Computed values

| formula | symmetry | theory | remark | total magnetic moment per atom [μ_B/atom] |
|---|---|---|---|---|
| Ba3Mn2Cd4Sb6 | P-3m1 | r2SCAN+rVV10 | - | 0.0 |
| NO2Cl | Cmcm | optB86b-vdW | - | 0.0 |
| PdCd2 | Pnma, no. 62 | r2SCAN | - | 0.0 |
| LaAuCdP2 | P3m1, no. 156 | r2SCAN | - | 0.0 |
| nickel(IV) oxide | Pnnm, no. 58 | r2SCAN | - | 0.0 |
| Ca5Ga6As2 | R-3m, no. 166 | r2SCAN | - | 0.0 |
| Ni4Zn3Ge | Im-3m, no. 229 | r2SCAN | - | 0.0 |
| HgScAsI2 | R3m | r2SCAN+rVV10 | - | 0.0 |
| CsThS2 | R-3m, no. 166 | PBEsol | - | 0.0 |
| rock salt yttrium monotelluride | Fm-3m, no. 225 | r2SCAN | - | 0.0 |
| Cu2Bi2Te | P-3m1, no. 164 | r2SCAN | - | 0.0 |
| BaCo2P2 | I4/mmm, no. 139 | r2SCAN | the magnetic order is undecided | 0.2 |
| MAX-phase Ti2GaC | - | PBEsol | - | 0.0 |
| molybdic anhydride | Ima2, no. 46 | r2SCAN+rVV10 | - | 0.0 |
| K2Ca4USi4O16 | P-1, no. 2 | r2SCAN | - | 0.0 |
| CsTiOF3 | P-62m, no. 189 | r2SCAN+rVV10 | - | 0.0 |
| K3Rh(OH)6 | R-3c, no. 167 | r2SCAN+rVV10 | - | 0.0 |
| CaAuH | P4/nmm, no. 129 | HSE06 | - | 0.0 |
| SrTiTeO6 | P312 | r2SCAN | - | 0.0 |
| Hf2B3Cl | P-3m1, no. 164 | r2SCAN+rVV10 | - | 0.0 |
| Sr4Ca3Nb8O24 | Pm, no. 6 | r2SCAN | - | 0.0 |
| BiInSe2S | R3m, no. 160 | HSE06+D3 | - | 0.0 |
| TaNCl | Pmmn, no. 59 | r2SCAN+rVV10 | - | 0.0 |
| KZnAl3Ge | Cmcm, no. 63 | PBE | - | 0.0 |
| KCd(NO2)3 | R3, no. 146 | r2SCAN | - | 0.0 |
| Au4Si | I-42m, no. 121 | r2SCAN | - | 0.0 |
| Mg3Ag12Hg3Ga2 | R32, no. 155 | r2SCAN | - | 0.0 |
| LiLaGeS4 | P21/m, no. 11 | r2SCAN | - | 0.0 |
| Li4Sr3Si2N6 | C2/m, no. 12 | r2SCAN+rVV10 | - | 0.0 |
| BaAu2GeSe4 | I222, no. 23 | r2SCAN+rVV10 | - | 0.0 |
| HfTi2Te | P4/mmm | r2SCAN | - | 0.0 |
| LaIr2Si2 | I4/mmm | r2SCAN | - | 0.0 |